Computed values

RPBE//r2SCAN+rVV10 run on initially bare TiN(100), after replacing 2.8 N per nm² by 3 F each, removal of one surface atom as Ti(g), 0.71 nm² cell (remark: not checked against measurements; a rebuilt layer, which a real surface needn't reach; an upper bound) finished: energy of removal at the most favourable site found, using surface ligands where any are needed = 6.30 eV
r2SCAN+rVV10 run on vitreous ZrSiO4, reaction Si-O + H2O → Si-OH + H-O of one molecule with one Si-O bond, at one 1.62 Å bond picked for a low product, with the attacked Si bonded to 4 O, and the leaving O to 1 Si and 2 Zr at angles of 90° and 171° to the bond (remark: a learned potential made the glass; other bonds change too; the attacked bond doesn't fully break; a higher saddle may lie on the way) finished: zero-point energy correction to the transition-state energy relative to the free gas and the empty glass = 0.07 eV
r2SCAN with semicore states run on a-InGaZnO4 (cooling rate 3 K/ps), O atom (bonded to 2 In and 1 Ga at 1.84 to 2.16 Å), defect-free, quenched sample 2 (remark: such values missed their lab check; a learned potential made the glass) finished: C_Q(¹⁷O) = 4.82 MHz
HSE06-D3(BJ)//r2SCAN+rVV10 run on amorphous Si3N4 film surface with NH2 and NH site densities of 4.3 and 4.3 nm⁻², respectively, reaction N-H* + SiH(NMe2)3 → N-SiH(NMe2)2* + HNMe2 (SiH(NMe2)3 = tris(dimethylamino)silane), 1.16 nm² cell (remark: not checked against measurements; its edge-sharing tetrahedra may be unusually reactive; one patch of a glass that a learned potential made; the slab has a lower form) finished: reaction energy before product desorption, relative to the separated reactants = -1.06 eV, reaction energy to the fully separated products, referenced to the separated reactants = -0.90 eV, desorption energy E_des of the gas-phase product = 0.16 eV
DFT (r2SCAN) run on Au (gold) (space group Fm-3m), in tension along [100], other stresses relaxed (remark: this method missed its lab check; in r2SCAN an instability sets in before the peak) finished: ideal strength in tension (first peak of the true stress vs. strain curve) = 12.9 GPa, theoretical strength as a fraction of the modulus of elasticity E = 0.437
r2SCAN+rVV10 run on AlN(10-10), with one NH2 on each top Al and one H on each top N, after replacing 2.2 NH2 per nm² by Cl, reaction NH2(surface) + 1/2 Cl2(g) → Cl(surface) + 1/2 N2(g) + H2(g), 0.93 nm² cell (remark: not checked against measurements) finished: mean energy of reaction for building up this coverage from zero = -1.00 eV
r2SCAN+rVV10//rev-vdW-DF2 run on solid Hf(C17H29)(C7H7) (C17H29 has SMILES CC(C)c1c[c-](C(C)C)c(C(C)C)c1C(C)C, C7H7 has SMILES C1=CC=C[CH-]C=C1), molecular crystal, space group P21/c, 4 formula units per primitive cell, hypothetical packing copied from the Zr analogue (remark: the same calculation in rev-vdW-DF2 missed its lab check on differences between like compounds) finished: static-lattice sublimation energy = 142.0 kJ/mol, enthalpy of sublimation at 298 K, estimated as the static sublimation energy minus 2RT = 137.0 kJ/mol
DFT (r2SCAN) run on amorphous multicomponent oxide with In, Ga and Zn cations in a mole ratio of 3:1:2, O atom (bonded to 3 In and 1 Zn; 3.77 Å from the defect) at an O vacancy (charge +2; the missing O was bonded to 4 In; nearest metals In at 2.0 Å, In at 2.3 Å, In at 2.4 Å, In at 2.4 Å and Ga at 3.3 Å) (remark: not checked against measurements; a learned potential made the glass; includes a lasting rearrangement of the glass; without the cell's charged background, about 0.2 eV higher per unit of positive charge; with the core hole its sign may differ) finished: O 1s XPS binding energy shift (initial-state approximation) referenced to the mean of all O sites in the defect-free film = -0.02 eV, O 1s binding energy shift in the initial-state approximation, relative to the same atom without the defect = -0.04 eV
DFT (PBEsol) run on amorphous SiO2 with 4.1 OH per nm², band of the N-C stretch of CH3 bonded to N (mixed with the skeletal bend at Hf bonded to three N and O; N-C stretch of CH2 bonded to C and N; the higher in wavenumber of 2 such; 2 modes per cell) at the reacting site before the step O-H* + O-Hf(NEtMe)3* → (O)2Hf(NEtMe)2* + HNEtMe (earlier: Hf(NEtMe)4 binds at O-H and loses NEtMe as HNEtMe), 1.5 nm² cell (remark: not checked against measurements; one small patch, and a learned potential made the glass) finished: IR band intensity per simulation cell (electric field along the surface normal) = 3.7 km/mol
a collision-limit estimate on r2SCAN-D4//PBE0-D3(BJ) run on gas-phase reaction Ag(mmp) → Ag + mmp, mmp: 1-methoxy-2-methyl-2-propoxo (remark: not checked against measurements) finished: log10(k∞,max/s⁻¹) at 200 °C = -4.2, log10(k∞,max/s⁻¹) at 300 °C = -0.5, log10(k∞,max/s⁻¹) at 400 °C = 2.0
HSE06 on r2SCAN geometries run on PbS (lead(II) sulfide) (space group Fm-3m), cation-centered coherent twin boundary (CTB) on (111), repeated every 31 Å (remark: not checked against measurements; a shift away from the gap comes only from the repetition) finished: calculated bandgap narrowing = -0.021 eV, ΔE_v relative to the perfect crystal = -0.048 eV, E_CBM − E_CBM(perfect crystal) = -0.027 eV
rev-vdW-DF2 run on cyclo[C(CHCH3)CHCHCHCH]* → cyclo[C(CHCH2)CHCHCHCH]* + H* on Al/Ir-terminated IrAl(110) finished: C-H bond length in the transition state (breaking bond) = 1.47 Å, imaginary frequency of the transition state (magnitude, rigid slab) = 806 cm^-1, transition-state net Bader charge of the adsorbate = -0.58 e, zero-point vibrational energy correction to the forward reaction barrier = -0.12 eV
r2SCAN+rVV10 run on bare In0.5Ga0.5As(110), etch step HCl(g) → Cl (on 1 Ga) + H (on 1 As) (HCl splitting its H-Cl bond, starting over Ga and As), 1.46 nm² cell (remark: not checked against measurements; the alloy is an ordered stand-in) finished: reactant adsorption energy (negative if bound) = -0.49 eV, reaction energy from separated reactants to product = -1.11 eV, energy of the same dissociation (from the separated reactants to its lowest product found, which may be bonded otherwise than in the equation) = -1.31 eV
RPBE on r2SCAN geometries run on NiAl (nickel monoaluminide) (space group Pm-3m), vacancy-assisted Cu migration, on Al's site, paired with a vacancy of Al, rich limits set by the pure elements or spontaneous vacancies, ignoring other compounds (remark: the same calculation in r2SCAN missed its lab check; diffusion in real samples may be far faster) finished: activation energy of diffusion with equilibrium vacancies, Ni-rich = 2.79 eV, activation energy of diffusion with equilibrium vacancies, Al-rich = 3.83 eV
HSE06 ΔSCF on r2SCAN+rVV10 geometries run on amorphous HfO2 surface at a coverage of 6.7 OH per nm², surface O atom (bonded to H and Hf, and to Mo of the adsorbate; accepting an H bond from O; 1.8 Å below the adsorbate-free surface's top heavy atom) beside the adsorbed product of the step O-H* + MoO2Cl2 → O-MoO2Cl* + HCl, coverage 0.84 per nm² (remark: its lab check passed, but had no case like this; one small patch, and a learned potential made the glass; the product may have lower forms) finished: oxygen 1s ionisation energy referred to the adsorbate-free surface's vacuum level after calibration against a single measured line = 536.43 eV, O 1s relative binding energy (substrate line set to zero) = 2.08 eV
ωB97M-V//r2SCAN+rVV10 with a CCSD(T) cluster correction run on H-covered Ge(110), reaction GeCl2(g) + H* → GeHCl2* (insertion in a surface bond) at a surface Ge atom, 1.36 nm² cell (remark: not checked against measurements) finished: activation barrier from the adsorbed state = 1.26 eV, E_TS − E(separated reactants) = 0.78 eV, activation energy of the reverse reaction = 1.87 eV
PBE0-D3(BJ)//ωB97X-D3(BJ) run on gas-phase dissociation 1,3-C4F6 → C2F3 + C2F3, parent molecule: hexafluoro-1,3-butadiene (remark: not checked against measurements) finished: D_0 = 5.33 eV
PBE0-D3(BJ)//ωB97X-D3(BJ) run on the gas-phase dissociative electron attachment e⁻ + Zn(SiMe3)2 → Zn(SiMe3)⁻ + SiMe3 (remark: not checked against measurements) finished: 0 K thermochemical threshold energy = 1.81 eV
r2SCAN+rVV10 run on Ru(EtCp)2 adsorbed on bare bixbyite Y2O3(111), coverage 0.52 per nm², intact finished: surface deformation energy = 0.08 eV, adsorbate preparation energy = 0.09 eV, adsorbate-surface interaction energy E_int at the adsorbed geometry = -1.58 eV, dispersion component of the adsorption energy from the nonlocal correlation functional = -0.61 eV
HSE06-D3(BJ)//r2SCAN+rVV10 run on a-TiO2 with a surface OH coverage of 4.1 per nm², reaction O-H* + Mo(NtBu)2(NMe2)2 → O-Mo(NtBu)2(NMe2)* + HNMe2 (Mo(NtBu)2(NMe2)2 = bis(tert-butylimido)bis(dimethylamido)molybdenum), 1.46 nm² cell (remark: not checked against measurements; one patch of a glass that a learned potential made) finished: reaction energy before product desorption, relative to the separated reactants = -2.47 eV, reaction energy to the fully separated products, referenced to the separated reactants = -0.78 eV, desorption energy E_des of the gas-phase product = 1.69 eV
rev-vdW-DF2 run on splitting of surface-bound MoBr4 into surface-bound MoBr3 and one bromine adatom on the molybdenum/silicon-terminated (110) face of tetragonal MoSi2 (remark: this method missed its lab check) finished: E_a from the adsorbed reactant = 0.54 eV, transition-state energy relative to the gas-phase reactant = -4.92 eV
optB88-vdW on rev-vdW-DF2 geometries run on bare Cu(111), ordered monolayer of the carboxylic acid C11H5F17O2 (R-COOH → RCOO* + ½ H2, R = 1H,1H,2H,2H-perfluorodecyl), 3.64 molecules per nm², 2 per cell (remark: this kind of calculation missed its lab check; such changes were mostly too negative; noisy by about 0.05 eV) finished: work function shift relative to the uncoated surface = 1.20 eV
hybrid DFT (HSE06) run on diamond cubic Si (space group Fd-3m), Mn on Si's site, net spin 4 μB at charge -1 and 5 μB at charge -2 (remark: from an extrapolated curve; such barriers missed their lab check, and real ones can be far lower) finished: classical hole-capture energy barrier from the crossing of the configuration-coordinate curves, initial charge -2 = 1.95 eV
ωB97M-V/SMD//B3LYP-D4 run on the first transition state in the aqueous cleavage of the Si-N bond of Si(OH)3-N(CH3)2 (a cluster model of SiCN) by F⁻, 3 further explicit waters, etchant at 1 mol/L, associative path; at this point: Si-F forms finished: Si(central)–N(leaving) Wiberg index = 0.44, IAO-derived charge of the silicon center = 1.82 e, leaving-nitrogen IAO charge = -0.48 e, Wiberg index of the developing Si···F bond = 0.20
r2SCAN+rVV10//rev-vdW-DF2 run on the reaction Ta(HCl)NCl* → TaNCl* + HCl* on N-terminated ε-TaN(10-11) (remark: the same calculation in rev-vdW-DF2 missed its lab check; a reactant or product has no intact minimum) finished: E_a from the adsorbed reactant = 0.40 eV
r2SCAN+rVV10 + harmonic transition-state theory on rescaled rev-vdW-DF2 geometries and vibrations run on O diffusion toward the bulk at the Al(111) surface, 2.0 O atoms/nm², from its most stable site on the surface to that up to 2.15 Å deep finished: decimal logarithm of the rate constant k in reciprocal seconds at 200 °C = -9.0, decimal logarithm of the rate constant k in reciprocal seconds at 300 °C = -5.1, decimal logarithm of the rate constant k in reciprocal seconds at 400 °C = -2.4
RPBE-D3//r2SCAN+rVV10 run on SiH2(NEt2)2 adsorbed on fluorinated wurtzite ZnO(10-10), with 11.9 F per nm², coverage 0.50 per nm², reacted: its Si on 1 F, rearranged, and in the adsorbate 1 Si-H bond opened and 1 N-H bond formed, and in the surface 1 Zn-F bond opened and 1 Zn-F bond formed (remark: not checked against measurements; electrons probably enter the slab's conduction band, so it's sensitive to the cell and method; the surface is metastable, as it has a lower form; other products may be lower) finished: adsorption energy of the reacted state relative to the gas-phase molecule (negative if exothermic) = -1.88 eV
ωB97X-D3(BJ) run on gaseous GaMe2(PH3)⁺, singlet, cation of: dimethyl(phosphine)gallium finished: Ga partial atomic charge (Hirshfeld) = 0.61 e, Hirshfeld charge on each CH3 ligand = -0.03 e, Hirshfeld fragment charge q(phosphine) = 0.44 e
RPBE//rev-vdW-DF2 run on decomposition of surface-bound SiHI to SiI* and H* on Ru/Si-terminated CsCl-type RuSi (110) (remark: not checked against measurements) finished: reaction energy with each species adsorbed separately = -0.03 eV
ωB97X-D3(BJ) run on gaseous PtCl2(CO)⁺, doublet, cation of: carbonyldichloroplatinum finished: Pt partial atomic charge (Hirshfeld) = 0.65 e, Hirshfeld charge on each Cl atom = 0.03 e, carbonyl ligand Hirshfeld charge q(CO) = 0.29 e, net Hirshfeld spin population at the Pt site = 0.42, Hirshfeld spin on each Cl = 0.30, Hirshfeld fragment spin population ρ_spin of the carbonyl ligand = -0.01
DFT (r2SCAN) run on Σ29 (730)[001] symmetric tilt grain boundary in bcc Nb (remark: not checked against measurements; may depend on the cell's size) finished: work of separation = 3.57 J m⁻²
r2SCAN with semicore states run on amorphous In-Ga oxide (In:Ga = 3:1), O atom (bonded to 4 In at 2.12 to 2.25 Å), defect-free, quenched sample 3 (remark: such values missed their lab check; a learned potential made the glass; the sign means little, as η is near 1) finished: C_Q(¹⁷O) = -1.45 MHz